DFT results

| compound | space group | case | theory | remark | result |
|---|---|---|---|---|---|
| Y₂Cu₈AlGa₃ | P-4m2 | - | PBEsol | - | average DOS within approximately ±0.4 eV of the Fermi level 0.335 states/eV per atom; enthalpy of mixing ΔH_mix from the I4/mmm end members YCu₄Al₂ and YCu₄Ga₂ -4.328 meV atom⁻¹ |
| CaY₈(110) surface | I4/mmm | 7.5 Å thick layer | HSE06 | - | average DOS within approximately ±0.2 eV of the Fermi level 1.358 states/eV per atom |
| rhombohedral Bi₂Se₃ | - | vanadium substituting for Bi, 1 out of 14 | r2SCAN | doubtful: it includes the strain energy of another functional's geometry | substitution energy E_sub -0.71 eV |
| Ge₃Si₆C | Imm2 | neutral C-on-Ge antisite (site 2 of 3), 50 atoms/cell | r2SCAN | doubtful: the average over energy may be far from the value at the Fermi level itself, and can even change the other way | average DOS within approximately ±0.4 eV of the Fermi level 0.046 states/eV per atom |
| InGaAl3Sb5 | Imm2 | (010) surface, 8.8 Å film | PBEsol+D3(BJ) | - | ionization energy 4.73 eV |
| pseudolyonsite (Cu₃V₂O₈) | - | Si substituting for vanadium, 1 out of 4 | HSE06 | not the ground state | substitution energy E_sub 1.60 eV |
| TaPt₂Ni(100) surface | Pmmn | 11.0 Å thick layer | PBEsol | - | electron work function 5.08 eV |
| LiTbSe₂ | R-3m | - | vdW-DF2 | - | maximum atom-resolved spin moment 5.718 μB |
| Ti₃Ir₂NiIn₂Al | Amm2 | - | PBEsol | - | Debye characteristic temperature from elastic data 372.0 K |
| CaLa₂P(11-20) surface | R-3m | 8.0 Å thick layer | rMS-RPBEl | - | average DOS within approximately ±0.2 eV of the Fermi level 1.209 states/eV per atom |
| TiMo3Se8 | Pmm2 | P substituting for Se (site 3 of 4), 1 in 16 | LDA | doubtful: it includes the strain energy of another functional's geometry | substitution energy E_sub 1.20 eV |
| Na₃FeSiCO₇ | P2₁/m | - | PBEsol+DMFT | not the ground state | theoretical E_gap 4.71 eV |
| SrCo4Ge6 | - | (001) film, about 8 Å thick (on the ordered crystal's own axes), with Si for the outermost Ge | vdW-DF-C09 | - | E_vac − E_CBM 4.05 eV |
| Co₂AlGe | P4/mmm | Si substituting for Ge, 1 out of 8 | PET-OMat-S (machine-learned potential) | - | substitution energy E_sub -0.81 eV |
| LaPtGa2Ge | Fmm2 | - | WC | doubtful: it includes the strain energy of another functional's geometry | enthalpy of mixing ΔH_mix from the I4mm end members LaPtGa₃ and LaPtGe₃ -48.85 meV atom⁻¹ |
| cubic SnO₂ | Pa-3 | Mo substituting for Sn, Mo doping level: 25% | LDA | doubtful: the moment doesn't fit the electron count, so bands are partly filled on this k-mesh | total magnetization of the cell 1.76 μB; maximum atom-resolved spin moment 1.270 μB |
| Sb6S4Te5 | - | neutral Sb vacancy (site 5 of 6) in a sheet, 30-atom cell, from the pure elements | MS0 | doubtful: it includes the strain energy of another functional's geometry | ΔEf 1.19 eV |
| HfZr5P6 | C2/m | Ti substituting for Zr (site 3 of 3), 1 in 15 | r2SCAN | - | cell length a 6.443 angstrom; unit-cell parameter b 11.17 angstrom; c 6.466 angstrom; avg. dopant–NN distance (6 neighbors) 2.576 angstrom; atomic volume change ΔΩ/Ω0 -0.814 % |
| Ni₃Si | Pm-3m | Ir substituting for Ni, 1 out of 24 | r2SCAN | - | average DOS within approximately ±0.4 eV of the Fermi level 0.637 states/eV per atom |
| Ta₃Nb₅P₈ | Amm2 | neutral P-site vacancy (site 3 of 6), 32-atom cell, chemical potentials of the pure elements | WC | doubtful: it includes the strain energy of another functional's geometry | ΔEf 4.49 eV |
| Zn₂HfO₄ | Pbam | - | PBEsol | - | incompressibility 171 GPa |
| TiSn₃S₈ | P3m1 | neutral S-on-Sn antisite (site 3 of 3), 48 atoms/cell | r²SCAN+D3(BJ) | doubtful: the cells may differ in a second way, such as a distortion that only some of them made, so their differences needn't come from the stated change | theoretical maximum gap around the Fermi energy 0.858 eV; theoretical energy gap between occupied and unoccupied states 0.858 eV |
| fcc Pd(311) surface | - | 10.5 Å thick layer | r2SCAN | - | average nearest-neighbor distance 2.702 angstrom; film thickness (nucleus to nucleus) 9.217 angstrom; smallest interatomic separation 2.672 angstrom |
| ThIrSi₃ | I4mm | -2% biaxial strain in the (001) plane, indexed on the ordered cell | LDA+SOC | - | average DOS within approximately ±0.4 eV of the Fermi level 0.390 states/eV per atom |
| Ti₄InGeC₂ | P-6m2 | neutral Ti-site vacancy (site 1 of 2), 32-atom cell, chemical potentials of the pure elements | r²SCAN+rVV10 | - | ΔEf 4.87 eV |
| Ti₂Co₂Ni₂GaAl | P-4m2 | - | r2SCAN | - | average DOS within approximately ±0.4 eV of the Fermi level 0.317 states/eV per atom; spin polarisation near the Fermi level 38.92 %; maximum atom-resolved spin moment 1.413 μB |
| KHBr2 | I4/mcm | - | r2SCAN | - | enthalpy of formation -1.24 eV atom⁻¹ |
| HgPb4Se4Te | I4mm | - | rMS-RPBEl | doubtful | average DOS within approximately ±0.4 eV of the Fermi level 0.155 states/eV per atom |
| In₃Ga₃Se₈ | R-3m | S substituting for Se (next to 2 Ga and 2 In), 1 out of 16 | HSE06 | - | average DOS within approximately ±0.4 eV of the Fermi level 0.238 states/eV per atom |
| SrMgPt₂Sn(100) surface | I-4m2 | 4.3 Å thick layer | TM | - | electron work function 3.19 eV |
| Fr₂PtI₆ | - | (111)-oriented film, approximately 13 Å thick, indexed in the unit cell of the ordered structure | HSE06 | - | theoretical lowest direct bandgap 1.595 eV |
| Nb₃Au₂ | I4/mmm | As substituting for Au, 1 out of 10 | PET-OMat-S (machine-learned potential) | - | substitution energy E_sub 0.14 eV |